r²SCAN shifted to the HSE06 gap predicts that Na₂ZrSiO₅ (P2₁/c) has an onset of direct absorption at 1 per μm of 5.90 eV, a calculated onset above band gap of 0.16 eV, an onset of direct absorption at 10 per μm of 5.97 eV, a direct absorption at 589 nm of 0.00 per μm and an efficiency of an ideal solar cell 0.5 μm thick by direct absorption of 0.0 %.
r²SCAN gives LaNi₃Al₉ (R32) a quadrupole coupling size (Ni) of 2.77 MHz and a highest NQR line (Ni) of 1.39 MHz.
r²SCAN predicts that HfTaNiSi₂ (C2/m) has an elastic constant (C46) of 14.2 GPa.
r²SCAN+rVV10 gives C₈H₂₀AgBiI₅N (P1̄) an electrons per atom (filled shells, C 2p) of 3.1, a band centre from the valence band top (filled shells, C 2p) of -5.11 eV, an electrons per atom (filled shells, N 2p) of 3.0, a band centre from the valence band top (filled shells, N 2p) of -7.24 eV, an electrons per atom (filled shells, H 1s) of 0.7 and a band centre from the valence band top (filled shells, H 1s) of -5.44 eV.